Crystal & Space group & Case & Functional & Remark & Result \\
\hline
ZnO & - & Pt atom occupying a Zn lattice site (Pt_Zn), charge -1, 1 unpaired electron, Pt relaxed off the site, no free-carrier scattering, 1e20 defects/cm³ & PBEsol (partly with r2SCAN force constants) + T-matrix and Boltzmann transport & the same calculation in r2SCAN missed its lab check on dopants that give free carriers; leaves out scattering by the defect's spin or reorientation & mean phonon-defect scattering rate from the mass change alone (1.5 THz) 11 ns⁻¹; mean phonon-defect scattering rate from the mass change alone (2 THz) 94 ns⁻¹; mean phonon-defect scattering rate from the mass change alone (3 THz) 28 ns⁻¹; mean phonon-defect scattering rate from the mass change alone (4 THz) 23 ns⁻¹ \\
AlN & - & Pt atom occupying an Al lattice site (Pt_Al), charge +1, 2 unpaired electrons, no free-carrier scattering, 1e20 defects/cm³ & PBEsol (partly with r2SCAN force constants) + T-matrix and Boltzmann transport & the same calculation in r2SCAN missed its lab check on dopants that give free carriers; leaves out scattering by the defect's spin or reorientation & mean phonon-defect scattering rate from the mass change alone (2 THz) 11 ns⁻¹; mean phonon-defect scattering rate from the mass change alone (3 THz) 270 ns⁻¹; mean phonon-defect scattering rate from the mass change alone (4 THz) 380 ns⁻¹; mean phonon-defect scattering rate from the mass change alone (6 THz) 70 ns⁻¹; mean phonon-defect scattering rate from the mass change alone (8 THz) 65 ns⁻¹; mean phonon-defect scattering rate from the mass change alone (12 THz) 73 ns⁻¹ \\
beta-Si3N4 & P63/m & As on N's site, 6h N site, charge -2, As relaxed off the site, no free-carrier scattering, 1e20 defects/cm³ & r2SCAN + T-matrix and Boltzmann transport & this method missed its lab check on dopants that give free carriers; this method makes the pure crystal's conductivity far too high & mean phonon-defect scattering rate from the mass change alone (2 THz) 0.81 ns⁻¹; mean phonon-defect scattering rate from the mass change alone (3 THz) 11 ns⁻¹; mean phonon-defect scattering rate from the mass change alone (4 THz) 77 ns⁻¹; mean phonon-defect scattering rate from the mass change alone (6 THz) 110 ns⁻¹; mean phonon-defect scattering rate from the mass change alone (8 THz) 74 ns⁻¹; mean phonon-defect scattering rate from the mass change alone (12 THz) 58 ns⁻¹ \\
ZnTe & - & In atom occupying a Zn lattice site (In_Zn), charge +1, no free-carrier scattering, 1e20 defects/cm³ & HSE06 (partly with r2SCAN force constants) + T-matrix and Boltzmann transport & the same calculation in r2SCAN missed its lab check on dopants that give free carriers; the change in the bonds probably reaches beyond the atoms calculated & mean phonon-defect scattering rate from the mass change alone (0.5 THz) 0.016 ns⁻¹; mean phonon-defect scattering rate from the mass change alone (1 THz) 0.59 ns⁻¹; mean phonon-defect scattering rate from the mass change alone (1.5 THz) 11 ns⁻¹; mean phonon-defect scattering rate from the mass change alone (2 THz) 7.6 ns⁻¹ \\
InP & - & As atom occupying an In lattice site (As_In), charge +1, 1 unpaired electron, no free-carrier scattering, 1e20 defects/cm³ & HSE06 (partly with r2SCAN force constants) + T-matrix and Boltzmann transport & the same calculation in r2SCAN missed its lab check on dopants that give free carriers; leaves out scattering by the defect's spin or reorientation; from a small supercell, whose images affect the defect strongly & mean phonon-defect scattering rate from the mass change alone (0.5 THz) 0.0055 ns⁻¹; mean phonon-defect scattering rate from the mass change alone (1 THz) 0.11 ns⁻¹; mean phonon-defect scattering rate from the mass change alone (1.5 THz) 0.88 ns⁻¹; mean phonon-defect scattering rate from the mass change alone (2 THz) 6.2 ns⁻¹; mean phonon-defect scattering rate from the mass change alone (3 THz) 34 ns⁻¹ \\
β-SiC & - & Cu atom occupying a C lattice site (Cu_C), neutral, 3 unpaired electrons, 1e20 defects/cm³ & r2SCAN + T-matrix and Boltzmann transport & this method missed its lab check; leaves out scattering by the defect's spin or reorientation & mean phonon-defect scattering rate from the mass change alone (2 THz) 0.25 ns⁻¹; mean phonon-defect scattering rate from the mass change alone (3 THz) 1.6 ns⁻¹; mean phonon-defect scattering rate from the mass change alone (4 THz) 7.1 ns⁻¹; mean phonon-defect scattering rate from the mass change alone (6 THz) 110 ns⁻¹; mean phonon-defect scattering rate from the mass change alone (8 THz) 130 ns⁻¹; mean phonon-defect scattering rate from the mass change alone (12 THz) 53 ns⁻¹ \\
ZnSe & - & Ga atom occupying a Zn lattice site (Ga_Zn), charge +1, no free-carrier scattering, 1e20 defects/cm³ & r2SCAN + T-matrix and Boltzmann transport & this method missed its lab check on dopants that give free carriers & mean phonon-defect scattering rate from the mass change alone (0.5 THz) 8.1e-05 ns⁻¹; mean phonon-defect scattering rate from the mass change alone (1 THz) 0.0019 ns⁻¹; mean phonon-defect scattering rate from the mass change alone (1.5 THz) 0.021 ns⁻¹; mean phonon-defect scattering rate from the mass change alone (2 THz) 0.17 ns⁻¹; mean phonon-defect scattering rate from the mass change alone (3 THz) 0.25 ns⁻¹ \\
zinc-blende boron phosphide & - & boron-site copper, charge -2, defect conc. 1E20 cm-3, w/o free-carrier scattering & r2SCAN + T-matrix and Boltzmann transport & this method missed its lab check on dopants that give free carriers & mean phonon-defect scattering rate from the mass change alone (1.5 THz) 0.11 ns⁻¹; mean phonon-defect scattering rate from the mass change alone (2 THz) 0.38 ns⁻¹; mean phonon-defect scattering rate from the mass change alone (3 THz) 2.6 ns⁻¹; mean phonon-defect scattering rate from the mass change alone (4 THz) 14 ns⁻¹; mean phonon-defect scattering rate from the mass change alone (6 THz) 220 ns⁻¹; mean phonon-defect scattering rate from the mass change alone (8 THz) 85 ns⁻¹ \\
InN & - & W atom occupying an In lattice site (W_In), charge +3, no free-carrier scattering, 1e20 defects/cm³ & r2SCAN + T-matrix and Boltzmann transport & this method missed its lab check on dopants that give free carriers & mean phonon-defect scattering rate from the mass change alone (0.5 THz) 0.0076 ns⁻¹; mean phonon-defect scattering rate from the mass change alone (1 THz) 0.14 ns⁻¹; mean phonon-defect scattering rate from the mass change alone (1.5 THz) 0.95 ns⁻¹; mean phonon-defect scattering rate from the mass change alone (2 THz) 5.4 ns⁻¹; mean phonon-defect scattering rate from the mass change alone (3 THz) 19 ns⁻¹; mean phonon-defect scattering rate from the mass change alone (4 THz) 14 ns⁻¹ \\